With hybrid DFT (HSE06), we obtain for Cs₂SnCl₂I₂ (space group I4/mmm) (under biaxial strain of +1.6% in the (100) plane) a unit-cell edge length c of 19.64 Å, a density ρ of 3.736 g/cm3, an average nearest-neighbor distance ⟨dNN⟩ of 3.209 Å, a shortest Sn–neighbor distance in the first coordination shell of 2.802 Å, a longest Sn bond length in the first coordination shell of 2.864 Å and a lattice strain Δd/d0 of the (100) planes of -0.604 %. Experimentally, unstrained Cs2SnCl2I2 (I4/mmm) has a = 5.59, b = 5.59, c = 18.898 Å (single crystal, 293 K, single-crystal X-ray diffraction). With DFT (r2SCAN), we obtain for gamma-TiCu (space group P4/nmm) (under biaxial strain of -2.4% in the (100) plane) a unit-cell edge length c of 5.721 Å, a density ρ of 6.692 g/cm3, an average nearest-neighbor distance ⟨dNN⟩ of 2.570 Å, a shortest Cu–neighbor distance in the first coordination shell of 2.537 Å, a longest Cu bond length in the first coordination shell of 2.656 Å and a lattice strain Δd/d0 of the (100) planes of 2.908 %. In the lab, unstrained TiCu (θ-TiCu, P4/nmm) shows a = 3.118, c = 5.921 Å. In the lab, unstrained TiCu (amorphous) shows a density of 6.25 g/cm³. With DFT (r2SCAN), we obtain for TiGa (space group P4/mmm) (remark: doubtful) a unit-cell edge length c of 12.73 Å. Calculations on Sn2CGe (space group P63mc) (-1.2% biaxial strain in the (10-10) plane) with DFT (r2SCAN) yield a unit-cell edge length c of 13.06 Å, a density ρ of 6.167 g/cm3, an average nearest-neighbor distance ⟨dNN⟩ of 2.315 Å, a shortest Ge–neighbor distance in the first coordination shell of 2.522 Å, a longest Ge bond length in the first coordination shell of 2.605 Å and a lattice strain Δd/d0 of the (101̄0) planes of 0.871 %. With DFT (r2SCAN), we obtain for ZnAlAsS (space group R3m) (under biaxial strain of +3% in the (101̄0) plane) a unit-cell edge length c of 19.64 Å, a density ρ of 3.740 g/cm3, an average nearest-neighbor distance ⟨dNN⟩ of 2.384 Å, a shortest Al–neighbor distance in the first coordination shell of 2.347 Å, a longest Al bond length in the first coordination shell of 2.446 Å and a lattice strain Δd/d0 of the (101̄0) planes of -1.961 %. Calculations on ordered K₀.₅Li₀.₅InSe₂ (space group I4̄) with DFT (r2SCAN) (remark: doubtful: two programs disagree under PBEsol) yield a unit-cell edge length c of 9.772 Å. Calculations on Mg2CdZn3O6 (space group P3m1) (-1.6% biaxial strain in the (10-10) plane) with DFT (r2SCAN) yield a unit-cell edge length c of 14.81 Å, a density ρ of 6.322 g/cm3, an average nearest-neighbor distance ⟨dNN⟩ of 2.115 Å, a shortest Zn–neighbor distance in the first coordination shell of 2.100 Å, a longest Zn bond length in the first coordination shell of 2.191 Å and a lattice strain Δd/d0 of the (101̄0) planes of 1.378 %. With DFT (PBEsol), we obtain for DyTi₂Co₂ intermetallic (space group I4/mmm) (under uniaxial strain of -1.5% in the [100] direction) (remark: doubtful) a unit-cell edge length c of 9.808 Å, a shortest Co–neighbor distance in the first coordination shell of 2.259 Å, a longest Co bond length in the first coordination shell of 2.424 Å and a mean lateral strain ε_lat of 0.510 %. With DFT (r2SCAN), we obtain for GeSi₆C (space group R3m) (under uniaxial strain of +0.8% in the [11̄00] direction) a unit-cell edge length c of 36.46 Å, a density ρ of 2.882 g/cm3, an average nearest-neighbor distance ⟨dNN⟩ of 2.195 Å, a shortest C–neighbor distance in the first coordination shell of 1.899 Å, a longest C bond length in the first coordination shell of 1.899 Å and a mean lateral strain ε_lat of -0.164 %. Calculations on lanthanum chromium molybdenum oxide (La₂CrMoO₈) (space group C2) (under uniaxial strain of +2% in the [001] direction) with DFT (PBEsol) yield a unit-cell edge length c of 5.195 Å, a density ρ of 5.731 g/cm3, an average nearest-neighbor distance ⟨dNN⟩ of 1.891 Å, a shortest Mo–neighbor distance in the first coordination shell of 1.780 Å, a longest Mo bond length in the first coordination shell of 1.794 Å and a mean lateral strain ε_lat of -0.564 %. With hybrid DFT (HSE06), we obtain for cesium rubidium tin oxide (CsRbSn₂O₃) (space group R3̄m) (under biaxial strain of -0.8% in the (101̄0) plane) a unit-cell edge length c of 16.20 Å, a density ρ of 4.751 g/cm3, an average nearest-neighbor distance ⟨dNN⟩ of 2.358 Å, a shortest Sn–neighbor distance in the first coordination shell of 2.044 Å, a longest Sn bond length in the first coordination shell of 2.050 Å and a lattice strain Δd/d0 of the (101̄0) planes of 0.273 %. Calculations on Au₈SF₆ (space group R3̄) with DFT (r2SCAN) (remark: doubtful: two programs disagree under PBEsol) yield a unit-cell edge length c of 9.852 Å and an average nearest-neighbor distance ⟨dNN⟩ of 2.164 Å. Calculations on 4H-carborundum (space group P6₃mc) (under biaxial strain of -1% in the (101̄0) plane) with DFT (r2SCAN) yield a unit-cell edge length c of 9.973 Å, a density ρ of 3.280 g/cm3, an average nearest-neighbor distance ⟨dNN⟩ of 1.872 Å, a shortest C–neighbor distance in the first coordination shell of 1.871 Å, a longest C bond length in the first coordination shell of 1.881 Å and a lattice strain Δd/d0 of the (101̄0) planes of 0.309 %. As measured, unstrained SiC (4H, P63mc) has a = 3.073, c = 10.05 Å. As measured, unstrained SiC (mixed 4H and 6H, P63mc) has a density of 3.21 g/cm³ (ceramic, sintered with 1.5 wt% C added, about 0.6 wt% O in powder). Calculations on LaNiCuGa intermetallic (space group R3m) (under uniaxial strain of +1.5% in the [11̄00] direction) with DFT (r2SCAN) yield a unit-cell edge length c of 14.65 Å, a density ρ of 7.229 g/cm3, an average nearest-neighbor distance ⟨dNN⟩ of 2.547 Å, a shortest Ga–neighbor distance in the first coordination shell of 2.444 Å, a longest Ga bond length in the first coordination shell of 2.553 Å and a mean lateral strain ε_lat of -0.496 %. With r2SCAN+D3(BJ), we obtain for MgSb₂F₁₂ (magnesium hexafluoroantimonate) (space group P1̄) (remark: doubtful: two programs disagree under rVV10) a unit-cell edge length c of 8.595 Å. Calculations on Ta₂W₂Mo intermetallic (space group I4mm) (under uniaxial strain of +2% in the [100] direction) with DFT (r2SCAN) yield a unit-cell edge length c of 16.01 Å, a density ρ of 16.43 g/cm3, an average nearest-neighbor distance ⟨dNN⟩ of 2.764 Å, a shortest W–neighbor distance in the first coordination shell of 2.733 Å, a longest W bond length in the first coordination shell of 3.270 Å and a mean lateral strain ε_lat of -0.559 %.